r2SCAN+rVV10 on rev-vdW-DF2 geometries predicts that an ordered monolayer of the phosphonic acid C11H23O3P (R-PO(OH)2 → RPO3H* + ½ H2, R = undec-10-enyl) on bare Ta(110) (4.35 molecules per nm², 1 per cell) (remark: this kind of calculation missed its lab check; such changes were mostly too negative) has a work function shift ΔΦ on coating of -2.41 eV.

HSE06 (relaxed in HSE06) predicts that interstitial hydrogen in amorphous indium tungsten oxide (In:W = 5:1) (number of atoms: 165, sample index: 3) (remark: a learned potential made the glass; not checked against measurements; the RPA puts such levels lower in energy) has an E_c − E(+1/-1) between the ground-state sites of the two charge states (q = -1: hydride only) of -0.53 eV and a (+1/-1) charge transition level below the conduction band minimum, between the most stable site of each charge state of -0.04 eV.